Calculated properties

compound  case  functional  remark  result
H-covered Si(001)-2×1, with one Ge atom just under the site  reaction H* + H* → H2(g) (recombinative desorption) at neighbouring atoms of two dimers in one row (Si-H and Si-H), 2.36 nm² cell  r2SCAN+rVV10  -  d(H–H) at the TS (bond formed) 0.79 angstrom; TS bond length of the shorter of the two Si–H bonds that are cleaved 2.31 angstrom; transition-state interatomic distance of the Si–H bond broken in the reaction, larger of two values 2.31 angstrom; lower bound on ν‡ (imaginary mode, absolute value) 304 cm^-1
a-SiO2 slab with 4.1 surface OH per nm²  reaction O-H* + SiH(NMe2)3 → O-Si(NMe2)3* + H2 (SiH(NMe2)3 = tris(dimethylamino)silane), simulation cell cross-section 1.45 nm²  r2SCAN+rVV10  one patch of a glass that a learned potential made; the slab has a lower form  H-H separation at the saddle point (bond formed in the reaction) 0.77 angstrom; Si–O separation at the saddle point for the bond that forms 3.69 angstrom; H–O separation at the saddle point for the bond that forms 1.40 angstrom; shorter of the two scissile oxygen–hydrogen bond distances at the transition state 1.05 angstrom; oxygen–hydrogen distance in the transition state for the longer of the two such bonds broken in the reaction 2.00 angstrom; dTS(Si–H) of the bond cleaved in the reaction 2.19 angstrom